{"formula": "the reactant complex of the gas-phase ligand exchange WH3Br2 + BH3 → WH4Br + BH2Br", "case": "doublet", "xc": "PW6B95-D3(BJ)//ωB97X-D3(BJ)", "remark": "not checked against measurements; strong spin-orbit coupling is left out", "ΔH_298 with respect to the isolated reactants [kJ mol⁻¹]": -166.8}